In2Nb3Se4S2 (P-6m2) / r2SCAN+rVV10 / indium electric field gradient (V_zz) 3.73 ×10²¹ V/m² / η of the EFG at In 0.00 / magnitude of the In quadrupole coupling constant 69.6 MHz / highest nuclear quadrupole resonance frequency of indium 11.6 MHz / sulfur electric field gradient (V_zz) 0.80 ×10²¹ V/m² / η of the EFG at S 0.00
RbKAs2P (Fmmm) / r2SCAN+rVV10 / phosphorus electric field gradient (V_zz) -7.03 ×10²¹ V/m² / η of the EFG at P 0.83
HfZn2Ga2 (Cmcm) / r²SCAN / hafnium electric field gradient (V_zz) 1.66 ×10²¹ V/m² / η of the EFG at Hf 0.04 / magnitude of the Hf quadrupole coupling constant 135 MHz / highest nuclear quadrupole resonance frequency of hafnium 29.0 MHz
Ni2Cu3Zn4 (C2/m) / r²SCAN / nickel electric field gradient (V_zz) 1.87 ×10²¹ V/m² / η of the EFG at Ni 0.37 / magnitude of the Ni quadrupole coupling constant 7.31 MHz / highest nuclear quadrupole resonance frequency of nickel 3.74 MHz
Cs2ThBr2Cl4 (C2/m) / r2SCAN+rVV10 / chlorine electric field gradient (V_zz) 2.22 ×10²¹ V/m² / η of the EFG at Cl 0.65 / magnitude of the Cl quadrupole coupling constant 4.39 MHz / highest nuclear quadrupole resonance frequency of chlorine 2.35 MHz
ScMg2 (I4/mmm) / r²SCAN / scandium electric field gradient (V_zz) -0.80 ×10²¹ V/m² / η of the EFG at Sc 0.00 / magnitude of the Sc quadrupole coupling constant 4.28 MHz / highest nuclear quadrupole resonance frequency of scandium 0.917 MHz / magnesium electric field gradient (V_zz) -0.23 ×10²¹ V/m² / η of the EFG at Mg 0.00
BaAu2AlSe4 (I222) / r2SCAN+rVV10 / barium electric field gradient (V_zz) 1.47 ×10²¹ V/m² / η of the EFG at Ba 0.92 / magnitude of the Ba quadrupole coupling constant 8.38 MHz / highest nuclear quadrupole resonance frequency of barium 4.74 MHz / aluminum electric field gradient (V_zz) 0.27 ×10²¹ V/m² / η of the EFG at Al 0.77
Sr2NiRhO6 (Fm-3m) / r2SCAN+U / strontium electric field gradient (V_zz) 0.33 ×10²¹ V/m² / η of the EFG at Sr 0.00 / magnitude of the Sr quadrupole coupling constant 2.40 MHz / highest nuclear quadrupole resonance frequency of strontium 0.400 MHz / nickel electric field gradient (V_zz) -0.079 ×10²¹ V/m² / η of the EFG at Ni 0.00
YNiIr2B (P4/mmm) / r²SCAN / boron electric field gradient (V_zz) 0.55 ×10²¹ V/m² / η of the EFG at B 0.00 / magnitude of the B quadrupole coupling constant 0.537 MHz / highest nuclear quadrupole resonance frequency of boron 0.269 MHz
YZr2Al2 (P4/mbm) / r²SCAN / aluminum electric field gradient (V_zz) 2.17 ×10²¹ V/m² / η of the EFG at Al 0.06 / magnitude of the Al quadrupole coupling constant 7.68 MHz / highest nuclear quadrupole resonance frequency of aluminum 2.30 MHz
Th3Al2 (P4/mbm) / r²SCAN / aluminum electric field gradient (V_zz) 1.79 ×10²¹ V/m² / η of the EFG at Al 0.06 / magnitude of the Al quadrupole coupling constant 6.35 MHz / highest nuclear quadrupole resonance frequency of aluminum 1.90 MHz
Ca5Rh2Au2 (Cmce) / r²SCAN / rhodium electric field gradient (V_zz) 1.46 ×10²¹ V/m² / η of the EFG at Rh 0.28
PmZnSbO (P4/nmm) / r²SCAN / zinc electric field gradient (V_zz) -0.98 ×10²¹ V/m² / η of the EFG at Zn 0.00 / magnitude of the Zn quadrupole coupling constant 2.88 MHz / highest nuclear quadrupole resonance frequency of zinc 0.865 MHz / antimony electric field gradient (V_zz) 4.92 ×10²¹ V/m² / η of the EFG at Sb 0.00
MgAg2In (P6_3/mmc) / r²SCAN / indium electric field gradient (V_zz) 19.1 ×10²¹ V/m² / η of the EFG at In 0.00 / magnitude of the In quadrupole coupling constant 356 MHz / highest nuclear quadrupole resonance frequency of indium 59.3 MHz
MgHgSe2 (R3m) / r2SCAN+rVV10 / magnesium electric field gradient (V_zz) 0.24 ×10²¹ V/m² / η of the EFG at Mg 0.00 / magnitude of the Mg quadrupole coupling constant 1.18 MHz / highest nuclear quadrupole resonance frequency of magnesium 0.353 MHz
C9H11NO5 (P2_1) / r2SCAN+rVV10 / nitrogen electric field gradient (V_zz) -10.3 ×10²¹ V/m² / η of the EFG at N 0.07 / magnitude of the N quadrupole coupling constant 5.10 MHz / highest nuclear quadrupole resonance frequency of nitrogen 3.91 MHz
CaAgAuAl2 (Imm2) / r²SCAN / calcium electric field gradient (V_zz) 2.03 ×10²¹ V/m² / η of the EFG at Ca 0.09 / magnitude of the Ca quadrupole coupling constant 2.00 MHz / highest nuclear quadrupole resonance frequency of calcium 0.428 MHz / silver electric field gradient (V_zz) 3.80 ×10²¹ V/m² / η of the EFG at Ag 0.28
BaLaCuTeSe2 (Cmcm) / r2SCAN+rVV10 / barium electric field gradient (V_zz) -4.92 ×10²¹ V/m² / η of the EFG at Ba 0.54 / magnitude of the Ba quadrupole coupling constant 28.1 MHz / highest nuclear quadrupole resonance frequency of barium 14.7 MHz / lanthanum electric field gradient (V_zz) 3.74 ×10²¹ V/m² / η of the EFG at La 0.77
Sc4ZrN5 (Immm) / r²SCAN / zirconium electric field gradient (V_zz) -0.57 ×10²¹ V/m² / η of the EFG at Zr 0.20 / magnitude of the Zr quadrupole coupling constant 2.42 MHz / highest nuclear quadrupole resonance frequency of zirconium 0.720 MHz
Ba3SrAu3 (P21/m) / r²SCAN / strontium electric field gradient (V_zz) -0.43 ×10²¹ V/m² / η of the EFG at Sr 0.80 / magnitude of the Sr quadrupole coupling constant 3.17 MHz / highest nuclear quadrupole resonance frequency of strontium 0.500 MHz
Rb2CeTeO6 (Fm-3m) / r²SCAN / rubidium electric field gradient (V_zz) 0.00 ×10²¹ V/m² / cerium electric field gradient (V_zz) 0.00 ×10²¹ V/m² / tellurium electric field gradient (V_zz) 0.00 ×10²¹ V/m² / oxygen electric field gradient (V_zz) 11.7 ×10²¹ V/m² / η of the EFG at O 0.00 / magnitude of the O quadrupole coupling constant 7.22 MHz
Fr2BaNb2O7 (C2/m) / r²SCAN / francium electric field gradient (V_zz) 20.6 ×10²¹ V/m² / η of the EFG at Fr 0.02 / barium electric field gradient (V_zz) 1.55 ×10²¹ V/m² / η of the EFG at Ba 0.14 / magnitude of the Ba quadrupole coupling constant 8.84 MHz / highest nuclear quadrupole resonance frequency of barium 4.43 MHz
CsPbVS4 (P2_1/m) / r2SCAN+rVV10 / vanadium electric field gradient (V_zz) -1.45 ×10²¹ V/m² / η of the EFG at V 0.32 / magnitude of the V quadrupole coupling constant 1.82 MHz / highest nuclear quadrupole resonance frequency of vanadium 0.386 MHz
La2Zn4GaGe3 (P-4m2) / r²SCAN / lanthanum electric field gradient (V_zz) 4.18 ×10²¹ V/m² / η of the EFG at La 0.55 / magnitude of the La quadrupole coupling constant 20.8 MHz / highest nuclear quadrupole resonance frequency of lanthanum 4.32 MHz / gallium electric field gradient (V_zz) -9.43 ×10²¹ V/m² / η of the EFG at Ga 0.00